First-principles data

With r2SCAN+rVV10, we obtain for Ba2P2PoS5 (space group #1) a ΔHf of -1.24 eV atom⁻¹.

Calculations on CsLi4Cl5 (space group I-4) with r2SCAN+rVV10 yield a ΔHf of -2.11 eV atom⁻¹.

Calculations on Bi3Ni6S5 (space group #8) with r2SCAN+rVV10 yield an average volume per atom of 17.1 Å³/atom.

With GGA-PBE, we obtain for Cd(OH)Cl·4H2O (space group P1) (compare: mixture) a V_atom (PBE) of 10.49 Å³/atom and a formation energy (DFT-PBE) of -1.020 eV atom⁻¹.

Calculations on GdPtCu2Zn2 (space group Imm2) with r2SCAN+rVV10 yield an average volume per atom of 14.9 Å³/atom.

Calculations on Ca6PtHg3 (space group #71) with r²SCAN yield a magnetic moment per atom of 0.00 μB/atom.

With r2SCAN+U, we obtain for MgCoO2 (space group #227) an average volume per atom of 9.5 Å³/atom.

With r²SCAN, we obtain for OsB (space group P-6m2) (no spin) an average volume per atom of 10.3 Å³/atom.